Calculated properties

Task: estimate the r²SCAN+SOC result for the (101̄0) facet of V₂GaC [#194] (7.5 Å film).
Answer: work function φ 4.19 eV

Task: estimate the SOGGA11 result for Ag₄Zn₂Al [#65] (remark: doubtful).
Answer: density of electronic states g(E) within roughly 0.4 eV on either side of the Fermi level 0.279 states/eV per atom

Q: What does GGA-PBEsol give for the (11-20) surface of TiTaC [P3m1] (7.6 Å film)?
A: The work function φ is 3.44 eV.

Task: estimate the r²SCAN+rVV10 result for a niobium-for-zirconium substitution (site 3 of 6) in Zr₆O₁₁ [#25] (16.7% Nb).
Answer: total magnetization of the cell 1 μ_B and largest local spin magnetic moment μ_spin 0.626 μ_B